Simulation summary

| Crystal | Space group | Method | Formation energy [eV/atom] |
|---|---|---|---|
| KMnGe | P4/nmm | r²SCAN | -0.2 |